DFT results

According to r2SCAN+rVV10, an individual Pt adatom on Ta(110) at +1.5% (tensile) in-plane biaxial strain has a closest Ta separation at the energetically most favourable adsorption site of 2.53 Å, a had at the global-minimum site (zero at the clean surface's outermost atom) of 1.81 Å, a Bader charge at the most stable site of -1.08 e and an abs(μ_spin) on the adatom (Hirshfeld, lowest site) of 0.00 Bohr magnetons.